Simulation summary

V$_{2}$TbK$_{2}$RbO$_{8}$ (01$\bar{1}$1) surface (space group P$\bar{3}$m1, #164), a half-occupied layer of Rb termination above KO; r²SCAN; Δz of surface Rb (positive away from the slab center): -0.51 Å
Pb2ZrTiO6 (space group R3m), H on O's site, site 9b at 0.17 0.83 0.29; r2SCAN with HSE06 band edges; (+/0) level relative to the valence band maximum: 3.23 eV; (+/0) level's depth below the conduction band minimum: 0.65 eV
AuLuSi (10$\bar{1}$0) surface (space group P$\bar{6}$m2, #187), a half-occupied layer of Lu termination above Au; r²SCAN; workfunction: 2.7 eV
Ti$_{4}$ScN$_{5}$ (011) surface (space group Immm, #71), N termination above Ti, N, Ti, N, Ti, N and Ti and, on the other side, Sc termination above N; r²SCAN; mean surface energy γ: 2.20 J/m^2; mean tensile surface stress τ (in-plane average): 2.4 N/m